{"formula": "model 2 of the a-SiO2/a-InGaZnO4 interface with a nearby O vacancy and added S", "case": "depth in a-SiO2 = 0.4 Å, relative to interface 1", "xc": "HSE06", "remark": "one site in one model", "integrated spin density in charge state 0 [Bohr magnetons]": 0.00, "shortest bond distance from the S atom, to a neighbouring Si, charge state 0 [angstrom]": 2.086, "net atomic charge on the S atom from IAO population analysis, charge state 0 [e]": -0.49}